DFT results

crystal, space group, theory, remark, mixing energy relative to SrInClBr₂ and SrTlClBr₂ in the P21/m structure [meV per atom]
Sr2TlInCl2Br4, Pm, WC, doubtful: it includes the strain energy of another functional's geometry, 0.208